Computed values

Task: estimate the SG4 result for AgHf2LiSc2Se8 in Imm2.
Answer: mean electron effective mass 0.35 m_e

Q: What does DFT (PBEsol) give for ordered Zn0.25Cd0.75O2 in R-3 (remark: doubtful)?
A: The mean electron effective mass is 1.41 m_e.

Q: What does rev-vdW-DF2 give for diphosphorus trisulfide in Pnma?
A: The mean electron effective mass is 0.34 m_e.

Q: What does rev-vdW-DF2 give for Br2I2Zr in C2/c (remark: doubtful)?
A: The mean electron effective mass is 2.23 m_e.

Task: estimate the DFT (PBEsol) result for sodium zinc tin sulfide (Na2ZnSnS4) in I-42m.
Answer: mean electron effective mass 0.25 m_e

Task: estimate the rVV10 result for a sheet of Re2STe3 in P-1 (2 layers).
Answer: mean electron effective mass 1.50 m_e

Task: estimate the GAM result for potassium lead tungsten oxide (K2PbW2O8) in R-3m.
Answer: mean electron effective mass 1.73 m_e

Q: What does rev-vdW-DF2 give for strontium calcium sulfide (SrCa5S6) in C2/m (remark: doubtful)?
A: The mean electron effective mass is 0.41 m_e.

Task: estimate the r2SCAN+rVV10 result for La2Hf2O5Se2 in I4/mmm.
Answer: mean electron effective mass 0.59 m_e

Q: What does DFT (PBEsol) give for P2Pb3Se6 in P-3?
A: The mean electron effective mass is 0.38 m_e.

Task: estimate the r2SCAN+D3(BJ) result for magnesium yttrium copper phosphide (MgYCuP2) in P3m1.
Answer: mean electron effective mass 0.48 m_e

Q: What does hybrid DFT (HSE06) give for HNaSb2Sr3 in Immm?
A: The mean electron effective mass is 0.63 m_e.

Q: What does rVV10 give for a sheet of AgCNO in P2_1/m (1 layer)?
A: The mean electron effective mass is 0.60 m_e.

Q: What does DFT (r2SCAN) give for calcium yttrium silver sulfide (CaYAgS3) in P2_1/m?
A: The mean electron effective mass is 0.55 m_e.

Q: What does DFT (PBEsol) give for barium palladium platinum sulfide (Ba2PdPtS12) in P-1?
A: The mean electron effective mass is 0.98 m_e.

Q: What does DFT (r2SCAN) give for BaSrBiAt in R3m?
A: The mean electron effective mass is 0.18 m_e.

Task: estimate the revTPSS result for As2Ba3Be3H3P in R3.
Answer: mean electron effective mass 0.92 m_e

Task: estimate the rVV10 result for aluminum selenide (Al2Se5) in C2/m.
Answer: mean electron effective mass 0.23 m_e

Task: estimate the GLLB-SC result for Hf2ZrS2Se4 in C2/m (remark: doubtful).
Answer: mean electron effective mass 0.55 m_e

Q: What does DFT (r2SCAN) give for AlGeP in P3m1?
A: The mean electron effective mass is 0.35 m_e.

Q: What does HSE06+D3 give for a sheet of lithium thallium chloride (LiTlCl4) in C2/m (3 layers)?
A: The mean electron effective mass is 0.50 m_e.

Q: What does HSE06+D3(BJ) give for a sheet of ScSe3Si in R-3 (1 layer)?
A: The mean electron effective mass is 0.49 m_e.

Task: estimate the DFT (LDA) result for magnesium hafnium titanium nitride (Mg3HfTi2N6) in C2/m (remark: doubtful).
Answer: mean electron effective mass 0.40 m_e

Task: estimate the DFT (PBEsol) result for cesium copper cadmium sulfide (CsCuCdS2) in Cmme.
Answer: mean electron effective mass 0.36 m_e